DFT results

| formula | space group | system | method | result |
|---|---|---|---|---|
| PbSnO2 (lead tin oxide) | R3m | (0001) biaxial strain, ε = +3% | GGA-PBE | strain energy 7.835 meV atom⁻¹; mean biaxial stress (tension positive) 1.987 GPa |
| hcp Ag | P63/mmc | +1.5% (0001) biaxial strain, out-of-plane dimension fixed | EAM (force field) | strain energy 5.502 meV atom⁻¹; mean biaxial stress (tension positive) 3.279 GPa |
| NiAs-type MnSb | P63/mmc | -2% biaxial strain in the (0001) plane | SevenNet-0 (machine-learned potential) | strain energy 5.439 meV atom⁻¹; mean biaxial stress (tension positive) -2.270 GPa |
| Si2GeO6 | C222 | +1% [100] uniaxial strain | GGA-PBEsol | strain energy 0.477 meV atom⁻¹; uniaxial normal stress (compression negative) 1.188 GPa |